{"compound": "SiH2I2(ads) on Si-terminated t-WSi2(112) (F precoverage = 14.5 nm⁻²)", "system": "lateral cell area: 1.24 nm²", "method": "rev-vdW-DF2", "remark": "the surface itself rearranges; the layer rearranges into a lower form than its reference; may include a further rebuilding of the surface", "length of the I–Si bond in the adsorbed state [angstrom]": 2.44, "longest Si-H bond length in the adsorbate [angstrom]": 1.50}